Computed values

Compound, Space group, System, Method, Remark, Spin polarization near EF [%], Largest on-site spin moment [μ_B]
Sr2TiRuO6, P4/mmm, under 4 GPa, DFT-r2SCAN, doubtful, -86.78, 1.094